Computed values

free pair of neutral lithium and tellurium atoms, lowest-energy spin-unrestricted solution found by scalar-relativistic r2SCAN -> ⟨S²⟩ value at R = 0.35 Å 0.75, ⟨S²⟩ value at R = 0.4 Å 0.75, ⟨S²⟩ value at R = 0.45 Å 0.75, ⟨S²⟩ value at R = 0.5 Å 0.75, ⟨S²⟩ value at R = 0.6 Å 0.76, ⟨S²⟩ value at R = 0.7 Å 0.76
free pair of neutral selenium and tin atoms, lowest-energy spin-unrestricted solution found by scalar-relativistic r2SCAN -> ⟨S²⟩ value at R = 0.3 Å 2.00, ⟨S²⟩ value at R = 0.35 Å 0.00, ⟨S²⟩ value at R = 0.4 Å 2.00, ⟨S²⟩ value at R = 0.45 Å 6.00, ⟨S²⟩ value at R = 0.5 Å 1.01, ⟨S²⟩ value at R = 0.6 Å 2.01
free pair of neutral aluminum and mercury atoms, lowest-energy spin-unrestricted solution found by scalar-relativistic r2SCAN -> ⟨S²⟩ value at R = 1.2 Å 3.76, ⟨S²⟩ value at R = 1.3 Å 0.76, ⟨S²⟩ value at R = 1.4 Å 0.76, ⟨S²⟩ value at R = 1.5 Å 0.76, ⟨S²⟩ value at R = 1.6 Å 0.76, ⟨S²⟩ value at R = 1.8 Å 0.76
free pair of neutral xenon and barium atoms, lowest-energy spin-unrestricted solution found by scalar-relativistic r2SCAN -> ⟨S²⟩ value at R = 0.35 Å 2.01, ⟨S²⟩ value at R = 0.4 Å 0.00, ⟨S²⟩ value at R = 0.45 Å 0.00, ⟨S²⟩ value at R = 0.5 Å 2.01, ⟨S²⟩ value at R = 0.6 Å 2.00, ⟨S²⟩ value at R = 0.7 Å 2.01
free pair of neutral argon and vanadium atoms, lowest-energy spin-unrestricted solution found by scalar-relativistic r2SCAN -> ⟨S²⟩ value at R = 0.5 Å 0.75, ⟨S²⟩ value at R = 0.6 Å 0.75, ⟨S²⟩ value at R = 0.7 Å 0.75, ⟨S²⟩ value at R = 0.8 Å 3.76, ⟨S²⟩ value at R = 0.9 Å 3.75, ⟨S²⟩ value at R = 1 Å 8.75
free pair of neutral sodium and magnesium atoms, lowest-energy spin-unrestricted solution found by scalar-relativistic r2SCAN -> ⟨S²⟩ value at R = 0.35 Å 0.78, ⟨S²⟩ value at R = 0.4 Å 0.78, ⟨S²⟩ value at R = 0.45 Å 0.78, ⟨S²⟩ value at R = 0.5 Å 0.77, ⟨S²⟩ value at R = 0.6 Å 3.75, ⟨S²⟩ value at R = 0.7 Å 0.77
free pair of neutral iron and gallium atoms, lowest-energy spin-unrestricted solution found by scalar-relativistic r2SCAN -> ⟨S²⟩ value at R = 1.2 Å 3.83, ⟨S²⟩ value at R = 1.3 Å 3.83, ⟨S²⟩ value at R = 1.4 Å 3.84, ⟨S²⟩ value at R = 1.5 Å 3.86, ⟨S²⟩ value at R = 1.6 Å 3.90, ⟨S²⟩ value at R = 1.8 Å 4.07
an isolated pair of neutral Sr and Xe atoms, lowest electronic state found, spin-unrestricted by scalar-relativistic r2SCAN -> ⟨S²⟩ value at R = 2.4 Å 0.00, ⟨S²⟩ value at R = 2.6 Å 0.00, ⟨S²⟩ value at R = 2.8 Å 0.00, ⟨S²⟩ value at R = 3 Å 0.00, ⟨S²⟩ value at R = 3.25 Å 0.00, ⟨S²⟩ value at R = 3.5 Å 0.00
free pair of neutral nickel and yttrium atoms, lowest-energy spin-unrestricted solution found by scalar-relativistic r2SCAN -> ⟨S²⟩ value at R = 2 Å 0.77
free pair of neutral strontium and lanthanum atoms, lowest-energy spin-unrestricted solution found by scalar-relativistic r2SCAN -> ⟨S²⟩ value at R = 0.8 Å 0.83, ⟨S²⟩ value at R = 0.9 Å 3.76, ⟨S²⟩ value at R = 1 Å 3.76, ⟨S²⟩ value at R = 1.1 Å 3.77, ⟨S²⟩ value at R = 1.2 Å 0.78, ⟨S²⟩ value at R = 1.3 Å 8.77
free pair of neutral calcium and tin atoms, lowest-energy spin-unrestricted solution found by scalar-relativistic r2SCAN -> ⟨S²⟩ value at R = 0.25 Å 1.00, ⟨S²⟩ value at R = 0.3 Å 0.00, ⟨S²⟩ value at R = 0.35 Å 2.00, ⟨S²⟩ value at R = 0.4 Å 2.01, ⟨S²⟩ value at R = 0.45 Å 2.01, ⟨S²⟩ value at R = 0.5 Å 2.01
an isolated pair of neutral K and Mn atoms, lowest electronic state found, spin-unrestricted by scalar-relativistic r2SCAN -> ⟨S²⟩ value at R = 1.1 Å 2.00, ⟨S²⟩ value at R = 1.2 Å 1.00, ⟨S²⟩ value at R = 1.3 Å 1.00, ⟨S²⟩ value at R = 1.4 Å 1.00, ⟨S²⟩ value at R = 1.5 Å 2.16, ⟨S²⟩ value at R = 1.6 Å 6.05
free pair of neutral calcium and iron atoms, lowest-energy spin-unrestricted solution found by scalar-relativistic r2SCAN -> ⟨S²⟩ value at R = 0.2 Å 2.01, ⟨S²⟩ value at R = 0.25 Å 2.01, ⟨S²⟩ value at R = 0.3 Å 2.01, ⟨S²⟩ value at R = 0.35 Å 2.01, ⟨S²⟩ value at R = 0.4 Å 2.01, ⟨S²⟩ value at R = 0.45 Å 2.01
free pair of neutral manganese and antimony atoms, lowest-energy spin-unrestricted solution found by scalar-relativistic r2SCAN -> ⟨S²⟩ value at R = 2.2 Å 6.84, ⟨S²⟩ value at R = 2.4 Å 7.02
free pair of neutral scandium and antimony atoms, lowest-energy spin-unrestricted solution found by scalar-relativistic r2SCAN -> ⟨S²⟩ value at R = 0.6 Å 2.01, ⟨S²⟩ value at R = 0.7 Å 2.01, ⟨S²⟩ value at R = 0.8 Å 2.01, ⟨S²⟩ value at R = 0.9 Å 2.00, ⟨S²⟩ value at R = 1 Å 2.01, ⟨S²⟩ value at R = 1.1 Å 2.01
free pair of neutral cobalt and niobium atoms, lowest-energy spin-unrestricted solution found by scalar-relativistic r2SCAN -> ⟨S²⟩ value at R = 0.6 Å 6.01, ⟨S²⟩ value at R = 0.7 Å 2.09, ⟨S²⟩ value at R = 0.8 Å 2.12, ⟨S²⟩ value at R = 0.9 Å 2.19, ⟨S²⟩ value at R = 1 Å 2.27, ⟨S²⟩ value at R = 1.1 Å 1.31
free pair of neutral indium and gold atoms, lowest-energy spin-unrestricted solution found by scalar-relativistic r2SCAN -> ⟨S²⟩ value at R = 0.9 Å 2.01, ⟨S²⟩ value at R = 1 Å 2.01, ⟨S²⟩ value at R = 1.1 Å 2.01, ⟨S²⟩ value at R = 1.2 Å 2.01, ⟨S²⟩ value at R = 1.3 Å 2.02, ⟨S²⟩ value at R = 1.4 Å 2.01
an isolated pair of neutral Mg and Ge atoms, lowest electronic state found, spin-unrestricted by scalar-relativistic r2SCAN -> ⟨S²⟩ value at R = 1.8 Å 2.15, ⟨S²⟩ value at R = 2 Å 2.17, ⟨S²⟩ value at R = 2.2 Å 2.18, ⟨S²⟩ value at R = 2.4 Å 2.20
free pair of neutral nitrogen and tellurium atoms, lowest-energy spin-unrestricted solution found by scalar-relativistic r2SCAN -> ⟨S²⟩ value at R = 1.6 Å 0.76, ⟨S²⟩ value at R = 1.8 Å 0.80
an isolated pair of neutral Cs and La atoms, lowest electronic state found, spin-unrestricted by scalar-relativistic r2SCAN -> ⟨S²⟩ value at R = 1.4 Å 6.02, ⟨S²⟩ value at R = 1.5 Å 12.01, ⟨S²⟩ value at R = 1.6 Å 1.01, ⟨S²⟩ value at R = 1.8 Å 1.01, ⟨S²⟩ value at R = 2 Å 2.30, ⟨S²⟩ value at R = 2.2 Å 2.48
free pair of neutral phosphorus and manganese atoms, lowest-energy spin-unrestricted solution found by scalar-relativistic r2SCAN -> ⟨S²⟩ value at R = 1.8 Å 6.42, ⟨S²⟩ value at R = 2 Å 6.74
free pair of neutral xenon and bismuth atoms, lowest-energy spin-unrestricted solution found by scalar-relativistic r2SCAN -> ⟨S²⟩ value at R = 2.6 Å 0.75, ⟨S²⟩ value at R = 2.8 Å 3.76, ⟨S²⟩ value at R = 3 Å 3.76, ⟨S²⟩ value at R = 3.25 Å 3.75, ⟨S²⟩ value at R = 3.5 Å 3.75, ⟨S²⟩ value at R = 3.75 Å 3.75
an isolated pair of neutral Tc and Sn atoms, lowest electronic state found, spin-unrestricted by scalar-relativistic r2SCAN -> ⟨S²⟩ value at R = 0.8 Å 0.75, ⟨S²⟩ value at R = 0.9 Å 0.75, ⟨S²⟩ value at R = 1 Å 0.75, ⟨S²⟩ value at R = 1.1 Å 0.76, ⟨S²⟩ value at R = 1.2 Å 0.76, ⟨S²⟩ value at R = 1.3 Å 0.76
free pair of neutral magnesium and cadmium atoms, lowest-energy spin-unrestricted solution found by scalar-relativistic r2SCAN -> ⟨S²⟩ value at R = 1.8 Å 0.00, ⟨S²⟩ value at R = 2 Å 0.00, ⟨S²⟩ value at R = 2.2 Å 0.00, ⟨S²⟩ value at R = 2.4 Å 0.00, ⟨S²⟩ value at R = 2.6 Å 0.00, ⟨S²⟩ value at R = 2.8 Å 0.00